Computed values

crystal  space group  case  functional  remark  defect formation energy [eV]
HgPd<sub>2</sub>Sb  Fm-3m, no. 225  neutral Sb vacancy, pure-element reservoirs, 32-atom supercell  DFT (LDA)  doubtful  1.23
O<sub>2</sub>Si  P1, no. 1  neutral Li in an interstitial position, 24-site supercell, μ_Si at the Si-rich limit  DFT-r2SCAN  doubtful: it includes the strain energy of another functional's geometry  1.29
B2 RuTi  Pm-3m, no. 221  neutral Ti vacancy, 32-site supercell, μ_Ti at the Ti-rich limit  DFT-PBE  -  3.86
As<sub>4</sub>Ga<sub>3</sub>In<sub>3</sub>Sb<sub>2</sub>  P1, no. 1  neutral Ga on the As site (site 4 of 4), pure-element reservoirs, 24-atom supercell  MACE-MPA-0+D3(BJ) (machine-learned potential)  -  0.99